PBEsol+DMFT predicts that La4CoBi2 (space group I4/mmm, no. 139) has a computed electronic band gap of 0.00 eV.
DFT-r2SCAN predicts that SrIr2In9 (space group P6/mmm, no. 191) (ε_biax = -2.4% in the (11-20) plane) has an a of 8.826 angstrom, a unit-cell parameter c of 4.153 angstrom, a density ρ of 8.726 g/cm^3, a mean nearest-neighbor separation of 2.821 angstrom, a shortest center-to-vertex distance in the Sr coordination polyhedron of 3.660 angstrom and a largest Sr–ligand distance in the first coordination shell of 4.567 angstrom.
OFR2 predicts that U2Ru3Al (space group P63/mmc, no. 194) (remark: doubtful: it includes the strain energy of another functional's geometry) has an E_f of -0.34 eV atom⁻¹.
DFT-PBEsol gives LuFeSi (space group Cmcm) (remark: without LO-TO splitting) a highest phonon wavenumber at q = 0 (without LO–TO splitting) of 359 1/cm.
DFT-HSE06 gives Pb5SnSe6 (space group P-3m1, no. 164) a computed min. direct gap of 0.559 eV.
PET-OMat-S (machine-learned potential) gives Ta3CrAl2C2 (space group P3m1) an average volume per atom of 13.8 A^3/atom.
PBEsol+SOC gives NiCl3 (space group R-3c, no. 167) a magnetic moment per atom of 0.19 μB per atom.
DFT-HSE06 predicts that BaSr2Ca3 (space group P4/mmm, no. 123) (ε_biax = +1% in the (100) plane) has a computed electronic band gap of 0.00 eV.
rSCAN gives Mg2As2O7 (space group P-1, no. 2) a threshold energy for strong absorption (10 per micrometer) of 5.363 eV, a reflectivity at 589 nm of 7.811 %, an index of refraction at 589 nm of 1.776, an imaginary refractive index (589 nm) of 0.000, an index of refraction at 193 nm of 1.969 and an imaginary refractive index (193 nm) of 0.368.
optPBE-vdW gives C13H9BrN2O2Te (space group P21/c) an electron effective mass m* of 3.33 m₀.
PET-OMAD-S (machine-learned potential) predicts that BaRu2BiP (space group I4mm, no. 107) (remark: without LO-TO splitting) has a highest phonon wavenumber at q = 0 (without LO–TO splitting) of 373 1/cm.
SevenNet-l3i5 (machine-learned potential) predicts that K2GeI6 (space group I4/m, no. 87) has an average volume per atom of 41.5 A^3/atom.